Within r2SCAN meta-GGA, PtMgCa (space group P-62m, #189) is found to have an average Bader volume of Ca of 13.9 Å³, an average Bader volume of Mg of 7.8 Å³ and an average Bader volume of Pt of 42.9 Å³.
Ga2PbBr8 (space group C2/m, #12) was studied in r2SCAN+rVV10, where its shortest Ga–Br bond length equals 2.29 angstrom and its shortest Pb–Br bond length equals 3.03 angstrom.
Within r2SCAN+U shifted to the HSE06 gap, Ce2NCl2F (space group Ibam, #72) is found to have an index of refraction along a at a wavelength of 589 nm of 2.01, a refractive index along the b axis at 589 nm of 2.02 and a refractive index along the c axis at 589 nm of 2.08.
Within r2SCAN meta-GGA, Sn5Al4Li9 (space group P-3m1, #164) is found to have a reflectivity (450 nm) of 66 %, a reflectivity (550 nm) of 59 %, a reflectivity (633 nm) of 52 % and a reflectivity (650 nm) of 52 %.
Within r2SCAN meta-GGA, Zn4ScY (space group P6/mmm, #191) is found to have a 4d orbital population per Y atom (occupied states) of 2.5, a centroid of the occupied Y 4d PDOS (EF = 0) of -1.86 eV, a 3d orbital population per Sc atom (occupied states) of 2.3, a centroid of the occupied Sc 3d PDOS (EF = 0) of -1.67 eV, a 3d orbital population per Zn atom (occupied states) of 9.9 and a centroid of the occupied Zn 3d PDOS (EF = 0) of -7.29 eV.
Within r2SCAN meta-GGA, Ca2Ag2In3 (space group C2/m) is found to have a colour parameter L* of 84, an a* of -1, a CIELAB b* of 3 and a C*ab of 3.
CaBr4 (space group P-1, #2) was studied in r2SCAN+rVV10, where its energy offset between the first and second valence bands equals 0.17 eV.
Within r2SCAN meta-GGA, CaRh2Zn2 (space group P4/mbm) is found to have an average volume per atom of 15.9 Å³ per atom.
Within r2SCAN+rVV10, C5H12MgN2O9 (space group P-1) is found to have an average Bader volume of N of 13.1 Å³, an average Bader volume of H of 2.2 Å³, an average Bader volume of Mg of 4.6 Å³, an average Bader volume of C of 6.6 Å³ and an average Bader volume of O of 17.2 Å³.
Mg2ZrAg (space group P4/mmm) was studied in r2SCAN meta-GGA, where its avg. spin mag. moment per Zr (own + induced) equals 0.70 Bohr magnetons.
Within HSE06 hybrid DFT, Mo3Ca2O8 (space group P-1, #2) is found to have a maximum magnitude of the atomic-sphere moment μ(Mo) of 1.04 Bohr magnetons.
Ni2ScSi2 (space group I4/mmm, #139) was studied in r2SCAN meta-GGA, where its 400–700 nm absorption cross section per volume of a sphere in water in the small-particle limit equals 20 μm²/μm³ and its 700–1350 nm absorption cross section per volume of a sphere in water in the small-particle limit equals 6.6 μm²/μm³.